Computed values

Within r²SCAN, Ca2Ni6SnC (space group #166) (+2.4% biaxial strain in the (0001) plane) (remark: doubtful: the average over energy may be far from the value at the Fermi level itself, and can even change the other way) is found to have a density of states within about 0.2 eV of the Fermi level of 0.540 states/eV per atom.

Within r²SCAN, NbSi2C3 (space group #156) (at 9 GPa) is found to have a density of states within about 0.4 eV of the Fermi level of 0.202 states/eV per atom.

Mg2ZrTiO6 (space group #146) (+2.4% biaxial strain in the (11-20) plane) was studied in GGA-PBEsol, where its hole mass (harmonic mean over directions) equals 1.867 m_e, its energy relative to the unstrained cell equals 10.14 meV/atom and its mean in-plane stress, positive in tension equals 6.327 GPa.

Within LDA, KNaSr2Cl6 (space group #146) is found to have a calculated band gap of 5.11 eV.

Within GGA-PBEsol, YGa (space group #63) (-1% uniaxial strain along [100]) is found to have a density of states within about 0.2 eV of the Fermi level of 0.883 states/eV per atom, a mean Fermi velocity of 2.937 10⁵ m/s, an energy relative to the unstrained cell of 0.585 meV/atom and a uniaxial stress, positive in tension of -0.718 GPa.

Within SOGGA11, AgFeI4 (space group #5) is found to have a magnetic moment of 0.00 μB/atom.

Within rVV10, C2N2S (space group #61) (+2% biaxial strain in the (100) plane) is found to have an energy relative to the unstrained cell of 0.942 meV/atom and a mean in-plane stress, positive in tension of 0.432 GPa.

Within GGA-PBEsol, HfTa2CrC3 (space group #160) is found to have a density of states within about 0.2 eV of the Fermi level of 0.679 states/eV per atom, a spin polarisation near the Fermi level of -0.83 % and a largest spin moment on one atom of 0.247 μB.

Within HSE, CaPdAs (space group P-6m2) is found to have a volume of 21.5 Å³/atom.

TiCoSi (space group P-62m) (+2.25% shear strain between [11-20] and [0001]) was studied in MS-B86bl, where its density of states within about 0.2 eV of the Fermi level equals 0.650 states/eV per atom.

Pd5Cu2Sb (space group #139) was studied in PET-OMat-S (machine-learned potential), where its formation energy equals -0.27 eV/atom.

Within r²SCAN, Ca5Au4Al (space group #123) is found to have a volume of 24.0 Å³/atom.

Within r²SCAN, Sc2BiS (space group #166) is found to have an elastic constant C13 of 60.76 GPa, an elastic constant C33 of 138.0 GPa, an elastic constant C44 of 63.02 GPa, a Poisson's ratio (Hill average) of 0.252, a longitudinal speed of sound in a polycrystal of 4.790 km/s and a transverse speed of sound in a polycrystal of 2.760 km/s.

Within GGA-PBEsol, CsCrTe2 (space group #160) (+1% biaxial strain in the (0001) plane) is found to have a lattice constant a of 4.167 Å, a lattice constant c of 25.14 Å, a density of 5.799 g/cm³, a mean distance to the nearest neighbour of 2.995 Å, a shortest distance from Te to its first shell of neighbours of 2.762 Å and a longest distance from Te to its first shell of neighbours of 2.770 Å.

Within r²SCAN, BiTiF6 (space group #148) (+1.5% uniaxial strain along [0001]) is found to have a density of states within about 0.2 eV of the Fermi level of 0.655 states/eV per atom, a spin polarisation near the Fermi level of 100 %, a largest spin moment on one atom of 0.899 μB, an energy relative to the unstrained cell of 0.542 meV/atom and a uniaxial stress, positive in tension of 0.517 GPa.

Within r2SCANh, SrO2 (space group #139) (+2% uniaxial strain along [100], other dimensions held) is found to have a calculated smallest direct gap of 4.222 eV.